We ran DFT-r2SCAN on amorphous Al0.6Sn0.4O1.24N0.31 on GaN (remark: a learned potential made the glass) and found that its dielectric film density is 4.43 g/cm³.
We ran DFT-r2SCAN on amorphous Zr0.9Ge0.1O2 on GaN (remark: a learned potential made the glass) and found that its dielectric film density is 5.17 g/cm³ and its electronic dielectric constant of the gate insulator is 4.40.
We ran DFT-r2SCAN on amorphous Y0.6Al0.4O1.5 deposited on GaN (remark: a learned potential made the glass) and found that its dielectric film density is 4.29 g/cm³ and its electronic dielectric constant of the gate insulator is 3.35.
When amorphous Y0.7Mg0.3O1.35 on 4H-SiC is calculated with DFT-r2SCAN (remark: a learned potential made the glass), the dielectric film density is 4.52 g/cm³ and the electronic dielectric constant of the gate insulator is 3.58.
When amorphous Al0.5B0.5O0.33N0.78 deposited on GaN is calculated with DFT-r2SCAN (remark: a learned potential made the glass), the dielectric film density is 2.51 g/cm³ and the electronic dielectric constant of the gate insulator is 3.42.
When amorphous SiO0.8N0.8 deposited on 4H-SiC is calculated with DFT-r2SCAN (remark: a learned potential made the glass), the dielectric film density is 2.49 g/cm³ and the electronic dielectric constant of the gate insulator is 2.88.
We ran DFT-r2SCAN on amorphous La0.8B0.2O1.5 deposited on 4H-SiC (remark: a learned potential made the glass) and found that its dielectric film density is 5.76 g/cm³ and its electronic dielectric constant of the gate insulator is 3.98.
When amorphous Er0.5Si0.5O1.5N0.17 on 4H-SiC is calculated with DFT-r2SCAN (remark: a learned potential made the glass), the dielectric film density is 5.82 g/cm³ and the electronic dielectric constant of the gate insulator is 3.16.
We ran DFT-r2SCAN on amorphous Hf0.6Ga0.4O1.8 deposited on 4H-SiC (remark: a learned potential made the glass) and found that its dielectric film density is 7.43 g/cm³ and its electronic dielectric constant of the gate insulator is 3.79.
We ran DFT-r2SCAN on amorphous Zr0.6Si0.4O2 deposited on GaN (remark: a learned potential made the glass) and found that its dielectric film density is 3.83 g/cm³ and its electronic dielectric constant of the gate insulator is 3.32.
When amorphous Hf0.6Y0.4O1.8 deposited on GaN is calculated with DFT-r2SCAN (remark: a learned potential made the glass), the dielectric film density is 7.38 g/cm³ and the electronic dielectric constant of the gate insulator is 3.93.
We ran DFT-r2SCAN on amorphous Si0.7Hf0.3O2 deposited on GaN (remark: a learned potential made the glass) and found that its dielectric film density is 3.71 g/cm³ and its electronic dielectric constant of the gate insulator is 2.46.
When amorphous Hf0.6Ba0.4O1.6 deposited on 4H-SiC is calculated with DFT-r2SCAN (remark: a learned potential made the glass), the dielectric film density is 6.88 g/cm³ and the electronic dielectric constant of the gate insulator is 3.47.
When amorphous Si2Y2O7 deposited on 4H-SiC is calculated with DFT-r2SCAN (remark: a learned potential made the glass), the dielectric film density is 3.71 g/cm³ and the electronic dielectric constant of the gate insulator is 2.92.
We ran DFT-r2SCAN on amorphous Nb0.8Si0.2O2.4 on 4H-SiC (remark: a learned potential made the glass) and found that its dielectric film density is 3.07 g/cm³ and its electronic dielectric constant of the gate insulator is 3.21.
We ran DFT-r2SCAN on amorphous La0.8Si0.2O1.37N0.15 deposited on GaN (remark: a learned potential made the glass) and found that its dielectric film density is 5.57 g/cm³ and its electronic dielectric constant of the gate insulator is 4.01.
When amorphous Zr0.9Sn0.1O2 deposited on GaN is calculated with DFT-r2SCAN (remark: a learned potential made the glass), the dielectric film density is 5.40 g/cm³ and the electronic dielectric constant of the gate insulator is 4.48.
We ran DFT-r2SCAN on amorphous LaYO3 deposited on 4H-SiC (remark: a learned potential made the glass) and found that its dielectric film density is 5.47 g/cm³ and its electronic dielectric constant of the gate insulator is 3.93.
When amorphous Al0.5La0.5O1.29N0.14 deposited on GaN is calculated with DFT-r2SCAN (remark: a learned potential made the glass), the dielectric film density is 4.87 g/cm³ and the electronic dielectric constant of the gate insulator is 3.64.
We ran DFT-r2SCAN on amorphous Ca0.6Sr0.4O1 on GaN (remark: a learned potential made the glass) and found that its dielectric film density is 3.41 g/cm³ and its electronic dielectric constant of the gate insulator is 3.24.
When amorphous Al0.8B0.2O0.33N0.78 deposited on GaN is calculated with DFT-r2SCAN (remark: a learned potential made the glass), the dielectric film density is 2.72 g/cm³ and the electronic dielectric constant of the gate insulator is 3.56.
We ran DFT-r2SCAN on amorphous Sc0.9Sr0.1O1.45 on GaN (remark: a learned potential made the glass) and found that its dielectric film density is 3.63 g/cm³ and its electronic dielectric constant of the gate insulator is 3.91.
When amorphous Al0.8Sc0.2O1.29N0.14 on GaN is calculated with DFT-r2SCAN (remark: a learned potential made the glass), the dielectric film density is 3.10 g/cm³ and the electronic dielectric constant of the gate insulator is 3.16.
When amorphous Hf0.5Si0.5O1.45N0.36 deposited on GaN is calculated with DFT-r2SCAN (remark: a learned potential made the glass), the dielectric film density is 5.66 g/cm³ and the electronic dielectric constant of the gate insulator is 3.46.